Computed values

InGaZnO4 in the amorphous phase, In atom (neighbours O at 2.03, 2.13, 2.15, 2.15 and 2.17 Å; nearest metal Ga at 2.93 Å; 2.33 Å from the defect) at an O vacancy (charge +1; the missing O was bonded to 3 In and 1 Ga; nearest metals In at 2.1 Å, In at 2.2 Å, In at 2.3 Å, Ga at 2.3 Å and Ga at 3.3 Å) / HSE06 on r²SCAN geometries (remark: a learned potential made the glass; it may ionize in a larger cell; this form is never the stable one in HSE06) / site-projected s spin magnetisation (PAW sphere): 0.009 electrons / p-electron spin moment of the atom within its PAW sphere: 0.005 electrons / d-orbital spin population in the atom's PAW sphere: 0.002 electrons